First-principles data

Formula, Space group, Method, Remark, TiO2–SnO2 mixing energy (P6222 endmembers as reference) [meV/atom]
titanium tin oxide TiSn2O6, "C222, No. 21", r2SCAN meta-GGA, doubtful: it includes the strain energy of another functional's geometry, -12.74